Formula, Case, Functional, Remark, Log10 of the uptake rate on Ru(0001) over that on HfO2 (150 °C), Log10 of the uptake rate on Ru(0001) over that on HfO2 (250 °C), Log10 of the uptake rate on Ru(0001) over that on HfO2 (350 °C)
Ru(0001) (clean) vs. a-HfO2 (6.7 OH nm⁻²), "initial uptake of HfCl4 after the inhibitor diethyl sulfide (100 Pa; a layer with a one-molecule gap in each cell wherever it stays), 10 Pa precursor partial pressure", transition-state theory on r²SCAN+rVV10 (no better than guessing on published processes), "this method missed its lab check on sticking probabilities; first steps on ideal surfaces, not a film's selectivity; one patch of a glass that a learned potential made; this approach missed its lab check on selectivity; uptake on HfO2 may be too high; uptake on Ru(0001) is rough", 0.0, 0.0, 0.0